1. GaN, substitutional lithium on the gallium site complexed with a hydrogen interstitial (Li_Ga–H_i), net charge 0, electron spin 1/2, roughly Cs local symmetry: DD-PBE0 on HSE06 geometries total spin population on the Ga atoms -0.02 electrons, total spin population on the H atoms 0.00 electrons, total spin population on the Li atoms 0.03 electrons, total spin population on the N atoms 0.98 electrons
2. MgO [Fm-3m], C on O's site, with the pure elements as reservoirs: HSE06 (remark: an unsure finite-size correction; not checked against measurements) E_form at the VBM (q = +6) 1.44 eV
3. 4H-SiC, substitutional rhenium on the silicon site (Re_Si), 4H polytype, charge +2, spin 1/2, on the quasi-cubic site of Si, about C1 symmetry, nucleus: Si with 4 C at 1.86 to 1.92 Å, 3.11 Å from the atom with the most spin, mean of 3 alike: r2SCAN on HSE06 geometries (remark: the isotropic part lacks core polarization) Si-29 contact hyperfine constant -54.7 MHz, anisotropic part b of the silicon-29 hyperfine interaction (where A∥ = a + 2b) -4.48 MHz
4. hexagonal Zr [P6_3/mmc], [2-1-10] tensile deformation with full transverse and shear relaxation: r2SCAN minimum Zr–Zr distance at maximum stress among atoms that are neighbors in the unstrained crystal 3.16 Å, longest Zr–Zr bond length at peak stress (bonds as defined in the unstrained crystal) 3.42 Å
5. gaseous GaMe(NiPr2), name: (diisopropylamido)(methyl)gallium: binary-encounter-Bethe (BEB) theory on Hartree-Fock orbitals with an ωB97M-V threshold (remark: this method missed its lab check) peak electron-impact total ionization cross section (TICS) 24.0 Å²
6. one Co atom adsorbed on the Au(111) slab with an applied equibiaxial tensile strain of 1.5%: transition-state theory on PBEsol with r2SCAN+rVV10's prefactor (remark: not checked against measurements; the prefactor is assumed, and may be tenfold off) site-exchange rate per path with a top-layer atom, 25 °C 3.5 s⁻¹, site-exchange rate per path with a top-layer atom, 100 °C 890 s⁻¹, site-exchange rate per path with a top-layer atom, 250 °C 480000 s⁻¹, site-exchange rate per path with a top-layer atom, 400 °C 1.6e+07 s⁻¹
7. a-Al2O3 surface, F surface density 7.2 nm⁻², ligand transfer F* + HI → I* + HF, which hands I to a top Al atom (originally bonded to 2 O and 2 F), 1.11 nm² supercell: rev-vdW-DF2//r2SCAN+rVV10 (remark: r2SCAN+rVV10 missed its lab check on barriers; a lower path may exist; one patch of a glass that a learned potential made; the barrier may be largely the molecule's release from another site; the surface is metastable, as it has a lower form) intrinsic barrier from the adsorbed state 0.83 eV, apparent activation barrier relative to the separated reactants 0.31 eV, reverse activation energy from the adsorbed products 0.13 eV, highest overall barrier between any state and a later state, with the desorption step counted 0.90 eV
8. gas-phase ligand exchange between TiHI3 and BH3 to form TiH2I2 and BH2I: ωB97X-D3(BJ) reaction entropy ΔS_r (298 K, 1 bar) 26.6 J/(mol K), change in zero-point energy on reaction -3.3 kJ mol⁻¹
9. NbSi2 [P6222], free-standing 1.76 nm thick (0001) film, 8 atomic layers, 300 K, current along [11-20]: RPBE on rescaled r2SCAN geometries (remark: not checked against measurements) ballistic conductance normalised to width 9.59 G₀/nm, ballistic conductance normalised to cross-sectional area 0.420 ×10¹⁵ S/m², ballistic conductance per area normalized to the bulk value 1.19, bulk-normalized conductivity (CRTA, same τ as bulk) 0.829
10. interstitial H near the HfO2–GaAs(001) interface (Ga-terminated GaAs), 2.5 Å into the GaAs from interface 2, the lower cation-terminated (001) face of GaAs against HfO2, bonded to 1 As at charge +1, bonded to 1 Ga at charge -1, Fermi level at the VBM of GaAs, against H2 molecules: HSE06 (remark: one site in one model; not checked against measurements) defect formation energy in charge state +1 0.42 eV, defect formation energy in charge state 0 1.63 eV
11. bare Cu2O(111), N atom (bonded to 2 C and Hf, and to Cu of the surface; one of 2 alike) of intact adsorbed HfCp(NMe2)3, coverage 0.81 per nm²: r2SCAN on r2SCAN+rVV10 geometries (remark: another termination may be more stable; the surface is metastable, as it has a lower form; partly dissociated, with a bond stretched by over 18%) Bader atomic charge q(N) in the electronic ground state -1.17 e, Bader charge of N with the core hole (hole charge included) -1.16 e, Bader electrons gained by the adsorbate upon core-hole creation (overestimates the charge transfer) 0.30, full span of initial-state N 1s XPS shifts within the set of like atoms (highest − lowest) 0.10 eV
12. monoclinic ZrO2 [P21/c], Mg on Zr's site next to Ta on Zr's site, charge -1, atom: Ta with 7 O at 1.95 to 2.26 Å, part of the defect: HSE06 ΔSCF on r2SCAN geometries (remark: such values missed their lab check, which had only other elements; the frozen core may make Ta's shifts 10 to 20% too large) Ta 4f core-level shift with respect to Ta_Zr in the +1 charge state -0.52 eV
13. hexagonal V2AlC [P6_3/mmc], interstitial boron (B_i) diffusion: r2SCAN+rVV10 on rescaled r2SCAN geometries (remark: not checked against measurements) classical (001) in-plane migration barrier (no ZPE) 0.81 eV, energy barrier to diffusion parallel to the (001) plane with zero-point vibrational energy from r2SCAN 0.80 eV
14. perovskite (SrHfO3)_8 cell with 1 O missing and Na occupying 2 of the Sr positions, cell relaxed to zero stress, most favorable configuration found, in space group Pm, pseudocubic coordinate system with a ≤ b ≤ c: PBEsol (remark: the same calculation in PBEsol on the r2SCAN+rVV10 structure missed its lab check) high-frequency dielectric constant along a 4.30, ε_∞ (E ∥ b) 4.31, optical permittivity ε_∞ along c 4.23
15. first transition state for acid hydrolysis with H3O⁺ of the Si-O bond between Si(OH)3 and OSi(OH)3 in a SiO2 cluster model, in water, 6 further explicit waters, etchant at 1 mol/L, associative path; at this point: Si-O forms: ωB97M-V/SMD//B3LYP-D4 Wiberg bond index of the Si–O bond to the leaving group 0.68, partial charge on the central Si from IAO population analysis 1.90 e, IAO charge q(O) of the leaving atom -1.02 e, Si-O Wiberg bond order (forming bond) 0.27
16. amorphous ternary oxide containing gallium and zinc in a mole ratio of 1 to 5, O atom (of a hydroxyl; neighbours Ga at 1.91 Å (which has 4 O), Zn at 2.08 Å (4 O), Zn at 2.18 Å (5 O); H at 0.971 Å; 0.97 Å from the defect) at interstitial H (charge -1; as a hydroxyl; nearest metals Ga at 2.4 Å, Zn at 2.6 Å, Zn at 2.7 Å, Zn at 2.8 Å and Zn at 2.8 Å): r2SCAN (remark: not checked against measurements; a learned potential made the glass; metals trap two of the electrons, and in HSE06 such forms are almost never as stable as charge +1; includes a lasting rearrangement of the glass; without the cell's charged background, about 0.2 eV higher per unit of positive charge; with the core hole its sign may differ) O 1s BE shift (initial state only) vs. mean O BE of the defect-free film 1.06 eV, initial-state chemical shift of the O 1s XPS binding energy from the same atom's defect-free value 1.51 eV
17. the aqueous cleavage of the Si-N bond of SiF3-NHSiH3 (a cluster model of silicon nitride) by HF2⁻, 1 further explicit water, etchant at 1 mol/L, associative path: ωB97M-V/SMD//B3LYP-D4 (remark: this method missed its lab check; the vibrations don't confirm a saddle; with so few waters the separated reactants lie too high, so the etchant seems too reactive) ΔG_TS1 relative to the sum of the isolated reactants (Si–F bond making, T = 25 °C) 24.0 kJ mol⁻¹
18. gaseous BCl2(NC4H8), name: dichloro(pyrrolidino)borane: CCSD(T)//ωB97X-D3(BJ) vertical IP 9.41 eV
19. Ge–O bond breaking by HF(aq) in the oxide of SiGe modeled as a Ge(OH)3-OSiH3 cluster, 1 additional explicit water molecule(s), etchant 1 mol/L, associative pathway: PBE0-D3(BJ)/SMD//B3LYP-D4 (remark: this method missed its lab check) ΔG‡ at 25 °C (maximum rise in G from the reactants or any prior minimum) 48.4 kJ mol⁻¹, log10 of the per-bond transition state theory rate in s⁻¹ at 25 °C in 1 M etchant 4.3
20. bare amorphous HfO2, C atom (in C2H3O2; bonded to 2 O and C) of reacted acetic acid (split into C2H3O2 (on Hf) and H (on O)), coverage 0.84 per nm²: HSE06 ΔSCF on r2SCAN+rVV10 geometries (remark: its lab check passed, but had no case like this; one small patch, and a learned potential made the glass; other products may be lower; less sure, as electrons probably drifted into a level that the hole pulls down) E_B(C 1s) (adsorbate-free surface E_vac = 0, calibrated to one experimental line) 294.19 eV
21. β-Si3N4(0001) with no adsorbed species, band of the C-H stretch of CH3 bonded to two Si (the 2nd highest in wavenumber of 3 such; one mode per cell) at the reacting site after the step SiMe3(NMe2) → SiMe3* + NMe2*, 1.5 nm² surface cell: rev-vdW-DF2 (remark: not checked against measurements; the product may have lower forms) infrared intensity per cell for polarization perpendicular to the surface 6.5 km/mol
22. hexagonal La2O3 [P-3m1], substitutional carbon on the oxygen site (C_O), spin state with total moment 0 μB for defect charge +6 and 1 μB for defect charge +5, metastable form of the defect at charge +5: HISS (remark: it has rearranged away from the named sites; one charge is never the lowest (negative U); an unsure charge correction) ΔQ (+6/+5) 6.94 amu^½ Å, ΔR_max between charge states +6 and +5 0.72 Å
23. hexagonal Pd2Si [P-62m], substitutional bismuth on the palladium site (Bi_Pd), lowest-energy inequivalent site: r2SCAN Bader charge on Bi 0.57 e, Bi site moment, m(Bi) 0 μB, Ω_rel 19.3 Å^3, shortest Bi-Pd interatomic distance 2.71 Å, shortest Bi-Si interatomic distance 3.00 Å
24. Ir(EtCp)(CO)2 adsorbed on Ir(111) precovered with 5.6 NH per nm², supercell area of 1.61 nm²: rev-vdW-DF2 (remark: this method missed its lab check on clean surfaces; the layer rearranges into a higher form than its reference, and a lower one may exist; an adsorbate's ring lies on the surface, and has nearly left its metal; the layer has a lower arrangement that the search missed; the search may have missed a lower arrangement of the layer) chemisorption or physisorption energy (negative if bound) -2.64 eV, ΔΔE_ads vs. clean surface (positive = weaker binding) 0.99 eV
25. zinc-blende CdTe [F-43m], In on Cd's site next to Na on Cd's site, charge 0, atom: Te with 1 In at 2.78 Å, 2 Cd at 2.85 Å and 1 Na at 2.98 Å, 2.8 Å from the defect: r2SCAN ΔSCF (remark: such values missed their lab check, which had only other elements) E_B(Te 3d) − E_B(Te 3d, perfect crystal) -0.01 eV, initial-state Te 3d binding-energy shift with respect to the pristine crystal -0.07 eV, final-state contribution to the Te 3d core-level shift relative to the perfect crystal 0.06 eV
26. adsorbed NO on fluorinated bixbyite-phase Y2O3(111) with a bridging F density of 3.1 nm⁻², non-dissociative adsorption, θ = 0.52 nm⁻²: rev-vdW-DF2//r2SCAN+rVV10 (remark: not checked against measurements) E_slab+ads − E_slab − E_ads,free -0.47 eV
27. H/Si(110) at a coverage of one H on every top-layer Si atom, etch step (*Si)(*SiH)2SiF + H2O2(g) → (*SiH)2SiF(OH) + *Si(OH) (H2O2 breaking the Si-Si back bond), cell area 1.25 nm²: r2SCAN+rVV10 (remark: its k-points omit Γ, so the gap may be too wide) pre-reaction highest occupied energy level of the slab with respect to vacuum -5.45 eV, energy of the lowest unoccupied state of the initial slab, referenced to vacuum -3.37 eV, position of the slab's highest occupied electronic level after the step and loss of any gaseous product (vacuum level set to zero) -5.24 eV, vacuum-aligned lowest unoccupied level of the product slab, free of gaseous products -3.14 eV
28. amorphous ternary oxide containing indium and gallium in a mole ratio of 1 to 2, O atom (neighbours Ga at 1.80 Å (which has 4 O), In at 2.10 Å (5 O), In at 2.31 Å (6 O)), sample 8, generated by quenching, no defect introduced, smeared by 1 eV, energy axis anchored to the peak position measured for ZnO: r2SCAN with a full core hole (remark: not checked against measurements; a learned potential made the glass) oxygen K-edge photoabsorption cross section at peak 1 of 3 1.10 Mb, O K-edge XAS intensity at the top of peak 2 of 3 (as a cross section) 1.02 Mb, O K-edge XAS peak height (absolute cross section, 3rd of 3 peaks) 0.42 Mb
29. bare InAs(110), Zn atom (in C2H5Zn; bonded to C, and to As of the surface) of the adsorbed product of the step ZnEt2 → ZnEt* + Et*, coverage 0.64 per nm²: r2SCAN+rVV10 (remark: the product may have lower forms) bond distance R(Zn–C) 1.94 Å, Zn–As bond length to the surface 2.33 Å, height relative to the topmost heavy atom of the surface before adsorption 0.9 Å
30. amorphous InGaZnO4 of low density (5.24 g/cm³), O atom (neighbours Zn at 1.86 Å (which has 3 O), Zn at 1.89 Å (4 O), In at 2.05 Å (5 O)), defect-free, quenched sample 8, 1 eV broadening, energy scale calibrated to ZnO's measured peak: r2SCAN with half a core hole (remark: not checked against measurements; a learned potential made the glass) oxygen K-edge photoabsorption cross section at peak 1 of 2 1.05 Mb, O K-edge XAS intensity at the top of peak 2 of 2 (as a cross section) 0.51 Mb
31. amorphous 1:1:2 indium-gallium-zinc oxide, O atom (bonded to 1 In, 1 Ga and 2 Zn; 3.05 Å from the defect) at an O vacancy holding one H (charge -1; as H on metal; the missing O was bonded to 1 In, 1 Ga and 2 Zn; nearest metals In at 2.0 Å, Zn at 2.0 Å, Zn at 2.1 Å, Ga at 2.2 Å and Zn at 3.4 Å): r2SCAN (remark: such values missed their lab check; a learned potential made the glass; metals trap two of the electrons, and in HSE06 such forms are almost never as stable as charge +1) NQCC C_Q for ¹⁷O -1.37 MHz, quadrupole asymmetry parameter η 0.43
32. bare Mo(110), band of the C-C stretch of CH bonded to two C and Co (the lower in wavenumber of 2 such; one mode per cell) at the reacting site after the step CoCp(CO)2 → Co(C5H5)(CO)* + CO*, 1.1 nm² cell: r2SCAN+rVV10 (remark: the product may have lower forms) average length of the stretching bonds 1.427 Å, k_∥ (Cartesian, interatomic, along the bond) 27.5 eV/Å², contribution of the assigned motion to the band 78 %